Simulation summary

Q: What does DD-PBE0 on HSE06 geometries give for a Si self-interstitial in Si (silicon) (charge +1, spin 1/2, about C3v symmetry, nucleus: Si with 4 Si at 2.38 to 2.39 Å, 2.79 Å from the atom with the most spin) (remark: this charge is never the stable one)?
A: The integrated spin magnetization in the atom's Voronoi volume is 0.014 electrons.

Q: What does HSE06 on r²SCAN+rVV10 geometries give for wurtzite AlN co-doped with Zn (16.7% of cation sites) and V (8.33% of cation sites) (σ = 0, Al<sub>36</sub>Zn<sub>8</sub>V<sub>4</sub>N<sub>48</sub> SQS (one configuration), lowest path found for P reversal of 48 f.u., no constraint on the path)?
A: The theoretical VBM–CBM gap (at the transition state) is 1.57 eV.